## orthorhombic Ba2WO5 (space group Pnma, #62)
r2SCAN meta-GGA results
density: 7.28 g/cm³
energy relative to competing phases: -23 meV per atom
cohesion energy: 6.23 eV/atom

## tetragonal CdZn2BeTe4 (space group I-4, #82)
r2SCAN+rVV10 results
density: 5.63 g/cm³
energy relative to competing phases: 19 meV per atom
cohesion energy: 2.80 eV/atom

## cubic Na3PO4 (space group P-43n, #218)
r2SCAN meta-GGA results
density: 2.66 g/cm³
cohesion energy: 4.57 eV/atom
experimental value: Na3PO4 (P-421c): cohesive energy = 3550.7 kJ/mol, or 4.6 eV per atom (enthalpy of atomisation at 298 K)

## triclinic NbTeSI2 (space group P-1, #2)
r2SCAN+rVV10 results
density: 5.38 g/cm³
energy relative to competing phases: 56 meV per atom
cohesion energy: 3.68 eV/atom

## orthorhombic ordered Cd0.25Zn0.75O (space group Pmn21, #31)
r2SCAN+rVV10 results
density: 6.11 g/cm³
energy relative to competing phases: 33 meV per atom
cohesion energy: 3.77 eV/atom

## orthorhombic RhIrO4 (space group Cmmm, #65)
r2SCAN meta-GGA results
density: 9.46 g/cm³
energy relative to competing phases: -9 meV per atom
cohesion energy: 4.97 eV/atom
DOS(E_F): 0.40 per eV per atom

## orthorhombic Ca5Sn2Te8 (space group Immm, #71)
r2SCAN meta-GGA results
density: 4.71 g/cm³
energy relative to competing phases: 56 meV per atom
cohesion energy: 3.64 eV/atom
DOS(E_F): 0.13 per eV per atom

## KVO2(OH)2 (space group P212121)
r2SCAN meta-GGA results
density: 2.42 g/cm³
energy relative to competing phases: 29 meV per atom
cohesion energy: 4.65 eV/atom

## InTeCl (space group P213)
r2SCAN+rVV10 results
density: 4.76 g/cm³
energy relative to competing phases: 54 meV per atom
cohesion energy: 2.98 eV/atom

## orthorhombic Hf3As2 (space group Pnma, #62)
r2SCAN meta-GGA results
density: 11.75 g/cm³
energy relative to competing phases: -13 meV per atom
cohesion energy: 5.99 eV/atom
DOS(E_F): 0.40 per eV per atom

## monoclinic Tl2GeO3 (space group Cc, #9)
r2SCAN meta-GGA results
density: 7.88 g/cm³
energy relative to competing phases: 35 meV per atom
cohesion energy: 4.07 eV/atom

## trigonal Hg6Ta3Pd2S6 (space group P321, #150)
r2SCAN meta-GGA results
density: 10.31 g/cm³
energy relative to competing phases: 61 meV per atom
cohesion energy: 3.74 eV/atom
DOS(E_F): 0.52 per eV per atom